Calculated properties

[detailed balance with unit sticking on optB88-vdW//rev-vdW-DF2] cyclo-CH2CH2CH2CHCH adsorbed on the Al/Ni-terminated NiAl(110) surface (remark: the same calculation in rev-vdW-DF2 missed its lab check on binding energies): log10 of the desorption rate constant in s⁻¹ (200 °C) = 10.3, log10 of the desorption rate constant in s⁻¹ (300 °C) = 11.2, log10 of the desorption rate constant in s⁻¹ (400 °C) = 11.9
[detailed balance with unit sticking on r²SCAN+rVV10//rev-vdW-DF2] C2H6 on Al/Rh-terminated RhAl(110) (remark: the same calculation in rev-vdW-DF2 missed its lab check on binding energies): log10 of the desorption rate constant in s⁻¹ (200 °C) = 11.2, log10 of the desorption rate constant in s⁻¹ (300 °C) = 11.6, log10 of the desorption rate constant in s⁻¹ (400 °C) = 11.9
[detailed balance with unit sticking on r²SCAN+rVV10//rev-vdW-DF2] CH2CO* on the Ni-terminated δ-Ni2Si(100) surface (axes b < a < c) (remark: the same calculation in rev-vdW-DF2 missed its lab check on binding energies): log10 of the desorption rate constant in s⁻¹ (200 °C) = 0.5, log10 of the desorption rate constant in s⁻¹ (300 °C) = 3.4, log10 of the desorption rate constant in s⁻¹ (400 °C) = 5.4
[detailed balance with unit sticking on rev-vdW-DF2] HBr* on Si-terminated t-MoSi2(112) (remark: this method missed its lab check on binding energies): log10 of the desorption rate constant in s⁻¹ (200 °C) = 11.4, log10 of the desorption rate constant in s⁻¹ (300 °C) = 11.9, log10 of the desorption rate constant in s⁻¹ (400 °C) = 12.1
[detailed balance with unit sticking on optB88-vdW//rev-vdW-DF2] HN(CH3)2 adsorbed on Si-terminated TaSi2(10-12) (remark: the same calculation in rev-vdW-DF2 missed its lab check on binding energies): log10 of the desorption rate constant in s⁻¹ (200 °C) = 5.0, log10 of the desorption rate constant in s⁻¹ (300 °C) = 6.9, log10 of the desorption rate constant in s⁻¹ (400 °C) = 8.3
[detailed balance with unit sticking on optB88-vdW//rev-vdW-DF2] Ru(0001) with adsorbed H2 (remark: the same calculation in rev-vdW-DF2 missed its lab check on binding energies): log10 of the desorption rate constant in s⁻¹ (200 °C) = 9.9, log10 of the desorption rate constant in s⁻¹ (300 °C) = 10.6, log10 of the desorption rate constant in s⁻¹ (400 °C) = 11.1
[detailed balance with unit sticking on r²SCAN+rVV10//rev-vdW-DF2] CH2CNH on Hf/N-terminated HfN(100) (remark: the same calculation in rev-vdW-DF2 missed its lab check on binding energies): log10 of the desorption rate constant in s⁻¹ (200 °C) = -13.5, log10 of the desorption rate constant in s⁻¹ (300 °C) = -8.0, log10 of the desorption rate constant in s⁻¹ (400 °C) = -4.2
[detailed balance with unit sticking on rev-vdW-DF2] Co(0001) with adsorbed CH3CH(CH3)OH (remark: this method missed its lab check on binding energies): log10 of the desorption rate constant in s⁻¹ (200 °C) = 9.6, log10 of the desorption rate constant in s⁻¹ (300 °C) = 10.7, log10 of the desorption rate constant in s⁻¹ (400 °C) = 11.5